Computed values

compound	symmetry	case	functional	remark	²⁷Al nuclear quadrupole coupling constant (NQCC) [MHz]	Voronoi spin population of the atom [electrons]
wurtzite AlN	-	hydrogen–zinc complex (H<sub>i</sub>–Zn<sub>Al</sub>), charge -1, spin 1/2, about Cs symmetry, nucleus: Al with 4 N at 1.88 to 1.91 Å and 1 H at 1.96 Å, 1.96 Å from the atom with the most spin, mean of 2 alike	DD-PBE0 on HSE06 geometries	this charge is never the stable one	-1.95	0.004
alpha-Al2O3	R-3c	C on Al's site next to Si on Al's site, charge -1, spin 1/2, about C1 symmetry, nucleus: Al with 6 O at 1.83 to 2.10 Å, 3.13 Å from the atom with the most spin	PBEsol on HSE06 geometries	-	4.83	0.006